Computed values

With PBEsol, we obtain for a (101) slab of Fe5Ta4Sc (space group P4/mmm, #123) (8.9 Å thick layer) a mean nearest-neighbor separation of 2.491 Å, a z_max − z_min of the slab's atomic positions of 8.273 Å and a minimum interatomic distance of 2.400 Å.